Computed values

With r2SCAN, we obtain for an O atom (bonded to 1 In and 2 Ga at 1.83 to 2.19 Å) in non-crystalline In-Ga oxide of metal composition In:Ga = 2:1 (quenched, defect-free, sample ID 3) (remark: such values missed their lab check; a learned potential made the glass) a C_Q(¹⁷O) of 6.21 MHz and a quadrupolar asymmetry parameter η_Q of 0.37.

Calculations on an O atom (bonded to 2 Ga and 2 Zn; to 1 Ga and 3 Zn without the defect; 3.52 Å from the defect) at interstitial H (charge -1; as a hydroxyl; nearest metals Zn at 2.4 Å, Zn at 2.5 Å, Ga at 2.6 Å, Ga at 2.7 Å and Zn at 2.7 Å) in non-crystalline Ga-Zn oxide of metal composition Ga:Zn = 1:1 with LAK on r2SCAN geometries (remark: such values missed their lab check; a learned potential made the glass; metals trap two of the electrons; includes a lasting rearrangement of the glass) yield a C_Q(¹⁷O) of -3.68 MHz.

With r2SCAN, we obtain for an O atom (bonded to 1 In, 1 Ga and 1 Zn; 3.90 Å from the defect) at interstitial H (charge +1; as a hydroxyl; nearest metals Zn at 2.2 Å, Zn at 2.4 Å, Ga at 2.4 Å, In at 2.7 Å and Zn at 2.8 Å) in a-InGaZnO (In:Ga:Zn = 1:3:6) (remark: such values missed their lab check; a learned potential made the glass) a C_Q(¹⁷O) of -4.33 MHz and a quadrupolar asymmetry parameter η_Q of 0.47.

Calculations on an O atom (bonded to 2 Ga and 1 Zn; 2.69 Å from the defect) at an O vacancy with one H 2.2 Å away (charge -1; as H on metal; the missing O was bonded to 2 Ga and 1 Zn; the metals nearest to the vacant site are Ga at 1.4 Å, Ga at 1.6 Å, Zn at 2.4 Å, Ga at 2.7 Å and Zn at 3.1 Å) in non-crystalline Ga-Zn oxide of metal composition Ga:Zn = 5:1 with r2SCAN (remark: such values missed their lab check; a learned potential made the glass; metals trap two of the electrons) yield a C_Q(¹⁷O) of 5.48 MHz and a quadrupolar asymmetry parameter η_Q of 0.84.

Calculations on an O atom (bonded to 2 In, 1 Ga and 1 Zn; 3.40 Å from the defect) at an O vacancy (charge 0; the missing O was bonded to 3 In and 1 Zn; nearest metals In at 1.7 Å, Zn at 1.9 Å, In at 2.5 Å, In at 2.6 Å and In at 3.2 Å) in a-InGaZnO (In:Ga:Zn = 2:1:3) with r2SCAN (remark: such values missed their lab check; a learned potential made the glass; includes a lasting rearrangement of the glass) yield a C_Q(¹⁷O) of -2.52 MHz and a quadrupolar asymmetry parameter η_Q of 0.66.

Calculations on an O atom (bonded to 3 Ga at 1.85 to 2.00 Å) in amorphous In-Ga-Zn oxide (In:Ga:Zn = 2:3:1) (defect-free, quenched sample 4) with HSE06 on r2SCAN geometries (remark: such values missed their lab check; a learned potential made the glass) yield a C_Q(¹⁷O) of 6.08 MHz.

With LAK on r2SCAN geometries, we obtain for an O atom (bonded to 2 Ga and 2 Zn; 3.17 Å from the defect) at an O vacancy with one H 2.2 Å away (charge -1; as H on metal; the missing O was bonded to 2 Ga and 1 Zn; the metals nearest to the vacant site are Ga at 1.6 Å, Ga at 1.6 Å, Zn at 2.1 Å, Ga at 3.2 Å and Zn at 3.4 Å) in amorphous InGaZnO4 (cooled at 3 K/ps) (remark: such values missed their lab check; a learned potential made the glass; metals trap two of the electrons, and in HSE06 such forms are almost never as stable as charge +1) a C_Q(¹⁷O) of 3.10 MHz.

Calculations on an O atom (bonded to 1 Ga and 2 Zn at 1.83 to 2.00 Å) in non-crystalline Ga-Zn oxide of metal composition Ga:Zn = 2:1 (quenched, defect-free, sample ID 4) with r2SCAN (remark: such values missed their lab check; a learned potential made the glass) yield a C_Q(¹⁷O) of -3.56 MHz and a quadrupolar asymmetry parameter η_Q of 0.41.

With LAK on r2SCAN geometries, we obtain for an O atom (bonded to 4 Zn; 3.18 Å from the defect) at interstitial H (charge +1; as a hydroxyl; nearest metals Zn at 2.3 Å, Zn at 2.4 Å, Ga at 2.5 Å, Zn at 2.5 Å and Zn at 2.5 Å) in non-crystalline Ga-Zn oxide of metal composition Ga:Zn = 1:2 (remark: such values missed their lab check; a learned potential made the glass) a C_Q(¹⁷O) of -2.21 MHz.

Calculations on an O atom (bonded to 1 In and 2 Ga at 1.85 to 2.14 Å) in non-crystalline In-Ga oxide of metal composition In:Ga = 1:5 (quenched, defect-free, sample ID 3) with HSE06 on r2SCAN geometries (remark: such values missed their lab check; a learned potential made the glass) yield a C_Q(¹⁷O) of 5.77 MHz.

Calculations on an O atom (bonded to 2 Ga and 1 Zn; 3.75 Å from the defect) at an O vacancy holding one H (charge +1; as H on metal; the missing O was bonded to 1 In and 2 Zn; nearest metals Zn at 1.9 Å, Zn at 1.9 Å, In at 2.8 Å, Ga at 3.2 Å and Ga at 3.4 Å) in a-InGaZnO (In:Ga:Zn = 1:1:2) with LAK on r2SCAN geometries (remark: such values missed their lab check; a learned potential made the glass) yield a C_Q(¹⁷O) of 4.18 MHz.

Calculations on an O atom (bonded to 3 In; 2.20 Å from the defect) at an O vacancy (charge +2; the missing O was bonded to 3 In and 1 Ga; nearest metals In at 2.2 Å, Ga at 2.2 Å, In at 2.3 Å, In at 2.5 Å and In at 3.3 Å) in amorphous In-Ga oxide (In:Ga = 3:1) with LAK on r2SCAN geometries (remark: such values missed their lab check; a learned potential made the glass; the structure isn't a minimum in HSE06) yield a C_Q(¹⁷O) of 3.13 MHz.

Calculations on an O atom (bonded to 2 Ga and 1 Zn; 3.83 Å from the defect) at interstitial H (charge +1; as a hydroxyl; nearest metals Ga at 2.5 Å, In at 2.7 Å, In at 3.0 Å, Zn at 3.0 Å and Ga at 3.1 Å) in a-InGaZnO (In:Ga:Zn = 1:2:1) with LAK on r2SCAN geometries (remark: such values missed their lab check; a learned potential made the glass) yield a C_Q(¹⁷O) of 5.37 MHz.

Calculations on an O atom (bonded to 2 In and 2 Zn; 2.73 Å from the defect) at an O vacancy (charge +2; the missing O was bonded to 4 In; nearest metals In at 2.3 Å, In at 2.7 Å, In at 2.7 Å, In at 2.9 Å and In at 3.5 Å) in non-crystalline In-Zn oxide of metal composition In:Zn = 5:1 with HSE06 on r2SCAN geometries (remark: such values missed their lab check; a learned potential made the glass; includes a lasting rearrangement of the glass) yield a C_Q(¹⁷O) of -1.24 MHz.

Calculations on an O atom (bonded to 2 In and 2 Zn; 2.84 Å from the defect) at two interstitial H from a split H2 (charge 0; as one H on metal and a hydroxyl; the metals nearest to either H are Zn at 1.6 Å, Zn at 2.4 Å, Zn at 2.5 Å, In at 2.6 Å and In at 2.7 Å) in non-crystalline In-Zn oxide of metal composition In:Zn = 1:5 with HSE06 on r2SCAN geometries (remark: such values missed their lab check; a learned potential made the glass; includes a lasting rearrangement of the glass) yield a C_Q(¹⁷O) of 4.10 MHz.

Calculations on an O atom (bonded to 4 Zn; 3.07 Å from the defect) at interstitial H (charge +1; as a hydroxyl; nearest metals Zn at 2.4 Å, Zn at 2.5 Å, In at 2.7 Å, In at 2.7 Å and Zn at 3.0 Å) in non-crystalline In-Zn oxide of metal composition In:Zn = 1:2 with r2SCAN (remark: such values missed their lab check; a learned potential made the glass) yield a C_Q(¹⁷O) of -2.75 MHz and a quadrupolar asymmetry parameter η_Q of 0.63.

Calculations on an O atom (bonded to 4 Ga at 1.87 to 2.18 Å) in amorphous Ga2O3 (defect-free, quenched sample 8) with r2SCAN (remark: such values missed their lab check; a learned potential made the glass) yield a C_Q(¹⁷O) of 2.94 MHz and a quadrupolar asymmetry parameter η_Q of 0.76.

With r2SCAN, we obtain for an O atom (bonded to 4 In; 3.06 Å from the defect) at an O vacancy holding one H (charge +1; as H on metal; the missing O was bonded to 4 In; nearest metals In at 2.0 Å, In at 2.1 Å, In at 2.2 Å, In at 2.9 Å and In at 3.5 Å) in amorphous In2O3 (remark: such values missed their lab check; a learned potential made the glass) a C_Q(¹⁷O) of 1.81 MHz and a quadrupolar asymmetry parameter η_Q of 0.48.

Calculations on an O atom (bonded to 4 In; 2.48 Å from the defect) at an O vacancy (charge +2; the missing O was bonded to 4 In; nearest metals In at 2.2 Å, In at 2.4 Å, In at 2.5 Å, In at 2.5 Å and In at 3.0 Å) in amorphous In-Ga-Zn oxide (In:Ga:Zn = 3:2:1) with HSE06 on r2SCAN geometries (remark: such values missed their lab check; a learned potential made the glass) yield a C_Q(¹⁷O) of -3.28 MHz.

With HSE06 on r2SCAN geometries, we obtain for an O atom (bonded to 2 In, 1 Ga and 1 Zn at 1.91 to 2.40 Å) in a-InGaZnO (In:Ga:Zn = 10:1:1) (quenched, defect-free, sample ID 7) (remark: such values missed their lab check; a learned potential made the glass) a C_Q(¹⁷O) of -2.45 MHz.

Calculations on an O atom (bonded to 2 In and 1 Zn at 1.98 to 2.11 Å) in a-InGaZnO (In:Ga:Zn = 4:1:1) (quenched, defect-free, sample ID 7) with r2SCAN (remark: such values missed their lab check; a learned potential made the glass) yield a C_Q(¹⁷O) of 5.40 MHz and a quadrupolar asymmetry parameter η_Q of 0.28.

Calculations on an O atom (bonded to 2 In and 2 Zn; 3.14 Å from the defect) at an O vacancy (charge 0; the missing O was bonded to 4 Zn; nearest metals Zn at 1.6 Å, Zn at 1.8 Å, Zn at 1.9 Å, Zn at 2.1 Å and Zn at 3.5 Å) in amorphous In-Zn oxide (In:Zn = 1:3) with r2SCAN (remark: such values missed their lab check; a learned potential made the glass) yield a C_Q(¹⁷O) of 2.82 MHz and a quadrupolar asymmetry parameter η_Q of 0.69.

With HSE06 on r2SCAN geometries, we obtain for an O atom (bonded to 2 In and 2 Zn at 1.97 to 2.35 Å) in amorphous In-Zn oxide (In:Zn = 2:1) (defect-free, quenched sample 5) (remark: such values missed their lab check; a learned potential made the glass) a C_Q(¹⁷O) of 4.44 MHz.

Calculations on an O atom (bonded to 1 In, 1 Ga and 2 Zn; 3.61 Å from the defect) at an O vacancy (charge 0; the missing O was bonded to 2 In and 1 Ga; nearest metals In at 1.5 Å, In at 2.0 Å, Ga at 2.1 Å, Ga at 3.2 Å and Zn at 3.4 Å) in amorphous In-Ga-Zn oxide (In:Ga:Zn = 2:1:2) with LAK on r2SCAN geometries (remark: such values missed their lab check; a learned potential made the glass; the sign means little, as η is near 1) yield a C_Q(¹⁷O) of -1.95 MHz.